DFT results

## MgCdZnS3 (space group Imm2)
GGA-PBEsol results
electron effective mass m*: 0.18 m₀

## MgV2Br6 (space group C2/m)
HSE06+D3(BJ) results
remark: not the ground state
formation enthalpy: -1.72 eV/atom

## ScZrIn (space group P63/mmc)
HSE results
theoretical band-gap energy: 0.00 eV

## Ti4NbCu3 (space group P4/mmm)
GGA-PBEsol results
crystal density: 6.695 g cm⁻³
nearest-neighbor distance averaged over all atoms: 2.662 Å
unit cell dimension a: 3.117 Å
⟨d⟩ from the Nb site to its 8 NNs: 2.735 Å

## Pd2AgAu (space group P2/m)
DFT-LDA results
lowest zone-center optical phonon frequency (negative if imaginary): 82.26 cm⁻¹

## CB4Cl6O (space group R3m)
HSE06+D3(BJ) results
lowest zone-center optical phonon frequency (negative if imaginary): 30.93 cm⁻¹

## Sr2PdO4 (space group Cmmm)
CAM-B3LYP results
theoretical band-gap energy: 5.52 eV

## MgGa2GeO6 (space group R3)
r²SCAN results
static relative permittivity: 12.3